According to r²SCAN, IrRh2Te3S6 [C2/m] has a polycrystalline transverse sound velocity of 1.410 km/s and a Debye temperature from elastic constants of 172.4 K. At the PET-OMAD-S (machine-learned potential) level, LaSi2Ge3 [Imm2] shows a polycrystalline transverse sound velocity of 2.846 km/s and a Debye temperature from elastic constants of 350.0 K. According to SevenNet-0 (machine-learned potential), LiAgPbSnS2Se2 [P1] has a polycrystalline transverse sound velocity of 1.238 km/s and a Debye temperature from elastic constants of 138.5 K. At the GGA-PBEsol level, Al5PSb4 [I-4] shows a polycrystalline transverse sound velocity of 2.812 km/s and a Debye temperature from elastic constants of 310.1 K. At the PET-OMat-S (machine-learned potential) level, Na2AcYTe3S [Pm] shows a polycrystalline transverse sound velocity of 1.663 km/s and a Debye temperature from elastic constants of 170.7 K. According to PET-MAD-S 1.6 (machine-learned potential), Be3Mg2CdSe6 [C2] has a polycrystalline transverse sound velocity of 2.606 km/s and a Debye temperature from elastic constants of 310.0 K. According to GGA-PBEsol, Cs2Cd2SPo2 [C2/m] has a polycrystalline transverse sound velocity of 1.179 km/s and a Debye temperature from elastic constants of 116.3 K. At the PET-OMAD-S (machine-learned potential) level, Be3CdTe4 [Cm] shows a polycrystalline transverse sound velocity of 2.238 km/s and a Debye temperature from elastic constants of 254.0 K.